With r²SCAN on HSE06 geometries, we obtain for a complex of Hf substituting for Si and Hf substituting for Si in beta-Si3N4 (space group P63/m) (charge -1, spin 1/2, about C1 symmetry, nucleus: Si with 4 N at 1.67 to 1.76 Å, 2.99 Å from the atom with the most spin) a net unpaired spin inside the atomic Voronoi polyhedron of 0.007 electrons.